DFT-r2SCAN predicts that monoclinic MnCe2O2Te2 (C2/m) has a modulus of the oxygen nuclear quadrupole coupling e²Qq/h of 1.35 MHz, a highest pure quadrupole resonance frequency of oxygen of 0.405 MHz, an electric field gradient V_zz at Te of -6.91 ×10²¹ V/m² and an asymmetry parameter η of the Te EFG tensor of 0.56.
r²SCAN+rVV10 predicts that hexagonal antiperovskite Ba3SbN (P63/mmc) has a modulus of the antimony nuclear quadrupole coupling e²Qq/h of 46.6 MHz, a highest pure quadrupole resonance frequency of antimony of 14.0 MHz, an electric field gradient V_zz at N of -0.70 ×10²¹ V/m², an asymmetry parameter η of the N EFG tensor of 0.00, a modulus of the nitrogen nuclear quadrupole coupling e²Qq/h of 0.345 MHz and a highest pure quadrupole resonance frequency of nitrogen of 0.259 MHz.
DFT-r2SCAN predicts that orthorhombic InPtEu (Pnma) has a modulus of the indium nuclear quadrupole coupling e²Qq/h of 161 MHz and a highest pure quadrupole resonance frequency of indium of 26.6 MHz.
r²SCAN+rVV10 predicts that tetragonal GaHg2CuSe4 (I-4) has a modulus of the gallium nuclear quadrupole coupling e²Qq/h of 2.49 MHz, a highest pure quadrupole resonance frequency of gallium of 1.24 MHz, an electric field gradient V_zz at Se of 10.3 ×10²¹ V/m² and an asymmetry parameter η of the Se EFG tensor of 0.99.
DFT-r2SCAN gives tetragonal InZrHf2C (P4/mmm) a modulus of the zirconium nuclear quadrupole coupling e²Qq/h of 94.4 MHz, a highest pure quadrupole resonance frequency of zirconium of 28.3 MHz, an electric field gradient V_zz at In of 1.50 ×10²¹ V/m², an asymmetry parameter η of the In EFG tensor of 0.00, a modulus of the indium nuclear quadrupole coupling e²Qq/h of 28.0 MHz and a highest pure quadrupole resonance frequency of indium of 4.66 MHz.
DFT-r2SCAN predicts that orthorhombic LiH2AsO4 (Pna2_1) has a modulus of the arsenic nuclear quadrupole coupling e²Qq/h of 67.2 MHz and a highest pure quadrupole resonance frequency of arsenic of 35.8 MHz.
DFT-r2SCAN gives trigonal CoMo2TiP4 (P-3m1) a modulus of the molybdenum nuclear quadrupole coupling e²Qq/h of 2.70 MHz, a highest pure quadrupole resonance frequency of molybdenum of 0.809 MHz, an electric field gradient V_zz at Co of 0.18 ×10²¹ V/m², an asymmetry parameter η of the Co EFG tensor of 0.00, a modulus of the cobalt nuclear quadrupole coupling e²Qq/h of 1.78 MHz and a highest pure quadrupole resonance frequency of cobalt of 0.381 MHz.
DFT-r2SCAN predicts that tetragonal AlZn4La2Ge3 (P-4m2) has a modulus of the aluminum nuclear quadrupole coupling e²Qq/h of 11.0 MHz and a highest pure quadrupole resonance frequency of aluminum of 3.31 MHz.